compound, space group, system, functional, net spin moment of the cell [μB], largest spin moment on one atom [μB]
ScAgSn2Se4, P2/m, "Co replacing Ag, 1-in-4 replacement", HSE06 hybrid DFT, 2, 1.959